First-principles data

At the PBEsol level, Al3GaN3As (Amm2) (remark: doubtful: the k-mesh, or the interpolation on it, may be too coarse) shows a mean density of states in a window of roughly ±0.4 eV centred on E_F of 0.098 states/eV per atom.